Calculated properties

We ran RPBE//rev-vdW-DF2 on the reaction cyclo[C(CH2CH2)CHCHCHCH]* + O* → cyclo[C(CH2CH)CHCHCHCH]* + OH* on Ir(100) (remark: a lower minimum lies just before the saddle) and found that its E$_{TS}$ − E$_{IS}$, with the reactants adsorbed separately as the initial state is 0.82 eV.